Simulation summary

With EAM (force field), we obtain for the (111) surface of Co (cobalt) [#225] (6.1 Å film) a surface energy of 2.0 J/m2. When Co (Fm-3m) is measured, the mean surface energy is 1.95 J/m² (solid at melting point).
Calculations on ordered W0.5Mo0.5 [#65] with PET-OMAD-S (machine-learned potential) yield a volume per atom of 16 Å³/atom.
With r2SCAN meta-GGA, we obtain for a Sb dopant on a Bi site in MnBi (manganese bismuth) [#194] (25% Sb) (remark: doubtful) an average DOS within approximately ±0.4 eV of the Fermi level of 0.381 states/eV per atom and an electron spin polarization in an energy window around E_F of 14.83 %.
Calculations on a neutral C antisite on the N site in Zr4C3N [#221] (32-atom cell, from the pure elements) with MACE-MPA-0 (machine-learned potential) yield an energy of formation of 2.0 eV.
Calculations on ordered V2Mo0.5W0.5O8 [#5] with PET-OMat-S (machine-learned potential) yield an ω_max(Γ) of the simulation cell of 1008 cm-1 and an energy relative to the composition-weighted average of V2WO8 and V2MoO8 in their Cmm2 forms of 5.613 meV atom⁻¹.
Calculations on Ti2Pt2GeSi [R3m] with DFT (PBEsol) yield a lattice parameter along the a axis of 4.158 Å, a c-axis length of 20.39 Å, a theoretical density of 9.571 g/cm³, a mean nearest-neighbor separation of 2.527 Å and a minimum nearest-neighbour distance of 2.508 Å.
With PBE+D3(BJ), we obtain for a P dopant on a Te site (site 4 of 6) in BiSb3Te6 [#160] (5.56% P) a lattice parameter along the a axis of 4.235 Å, a c-axis length of 59.74 Å, an average distance from the impurity site to the 3 nearest atoms of 2.655 Å and a volume change per atom of -2.100 %.
With SevenNet-l3i5 (machine-learned potential), we obtain for Sb substituting for Te (site 2 of 5) in Ga7Te10 [R32] (1 in 20) a ΔE_sub of 0.1 eV.
With DFT (PBE), we obtain for In5N4As [Imm2] an average DOS within approximately ±0.2 eV of the Fermi level of 0.098 states/eV per atom.
Calculations on a two-dimensional crystal of Mo3SnTe8 [#6] (1 layer) with PBE+D3(BJ) yield an energy of cleavage of 0.6 J/m2.
Calculations on a sheet of CrBr3 [R-3] (1 layer) with DFT-LDA yield an E_vac − E_CBM of 5.1 eV.
Calculations on TaCrC2 [#187] with PW91 yield an average DOS within approximately ±0.2 eV of the Fermi level of 0.677 states/eV per atom and a mean Fermi speed of 3.490 10⁵ m/s.